DFT results

| Compound | Space group | System | Theory | Remark | Result | expt. |
|---|---|---|---|---|---|---|
| BaSrAg4 intermetallic | Immm, #71 | in the BaSrCu4 lattice | DFT-r2SCAN | - | lowest zone-center optical phonon frequency (negative if imaginary) -37.94 cm^-1 | - |
| Ir4Cu3 | R3 | at 5 GPa | DFT-PBEsol | - | D(E) averaged from about 0.2 eV below to about 0.2 eV above EF 0.942 states/eV per atom | - |
| SnTaGe2 | P3m1 | - | DFT-r2SCAN | without LO-TO splitting | top zone-centre optical mode 290 cm^-1 | - |
| Ba2IrZnN | P4/mmm | +1% uniaxial strain along [110] | DFT-r2SCAN | without LO-TO splitting | top zone-centre optical mode 791 cm^-1 | - |
| POBr | P4/nmm | - | rev-vdW-DF2 | without LO-TO splitting | top zone-centre optical mode 510 cm^-1 | - |
| Be2SSe | I-42d, #122 | under an applied pressure of 5 GPa | PET-OMat-S (machine-learned potential) | - | V/N 15.0 Å^3/atom | - |
| Al6PAs2Sb3 | P3m1, #156 | (0001) biaxial strain, ε = -0.75% | M05 | - | calculated Eg^dir 1.617 eV | - |
| InGa3As4 | Pmm2 | +0.5% biaxial strain in the (010) plane | DFT (LDA) | doubtful: the gap is so narrow that the bands may be crossed or inverted | calculated energy band gap 0.08 eV | In0.25Ga0.75As (alloy, F-43m): band gap = 1.18 eV (film, strained on GaAs, optical measurement) |
| GaAlPSb | Cc, #9 | - | LDA (VWN) | doubtful: it includes the strain energy of another functional's geometry | ΔH_mix relative to Al2PSb (I-42d) and Ga2PSb (I-42d) 3.659 meV/atom | - |
| B1 CdO | - | - | WC | - | D(E) averaged from about 0.2 eV below to about 0.2 eV above EF 0.237 states/eV per atom; average vF 2.338 10⁵ m/s | - |
| layered NbLiO2 | - | -2% uniaxial strain parallel to [11-20] | DFT-PBEsol | - | E_strained − E_unstrained 5.011 meV/atom; uniaxial stress (+ tensile, − compressive) -8.645 GPa | - |
| Ag2GaAlSe4 (silver gallium aluminum selenide) | I-42m, #121 | - | DFT-PBEsol | - | calculated Eg^dir 0.202 eV | - |